Compound  Space group  System  Theory  Remark  Surface energy [J/m^2]
Ag$_3$SeF$_2$  No. 71  (010) slab, 5.2 Å thick layer  r2SCAN+SOC  -  0.36
potassium orthovanadate (K$_3$VO$_4$)  No. 121  (100) slab, 8.3 Å thick layer  r²SCAN  -  0.48
V$_3$Ru  No. 63  (001) slab, 10.4 Å thick layer  PET-MAD-S 1.6 (machine-learned potential)  -  2.93
Ba2InO3Br  P4/nmm  (100) surface, 10.6 Å film  HSE06  -  0.66
Zr$_2$ZnN  No. 63  (001) slab, 6.6 Å thick layer  r2SCAN+SOC  doubtful: it includes the strain energy of another functional's geometry  1.72
Ta$_3$W$_2$Mo  No. 156  (11-20) slab, 4.6 Å thick layer  PBEsol  -  3.04
CoAuSn$_4$  No. 123  (101) slab, 11.1 Å thick layer  r2SCAN+rVV10  -  0.69
Ru$_5$Rh  No. 187  (11-20) slab, 6.7 Å thick layer  PBEsol  -  3.69
LiMoOsAl  No. 216  (110) slab, 10.6 Å thick layer  HSEsol  doubtful: it includes the strain energy of another functional's geometry  2.79
molybdenum dinitride (MoN$_2$)  No. 187  (11-20) slab, 5.8 Å thick layer  PBEsol  -  3.30
ordered Hf$_{1.5}$Zr$_{0.5}$Pd  No. 99  (110) slab, 9.3 Å thick layer  r²SCAN  -  1.92
Ir$_3$InAl$_2$  No. 123  (110) slab, 8.4 Å thick layer  r2SCAN+rVV10  doubtful: it includes the strain energy of another functional's geometry  2.31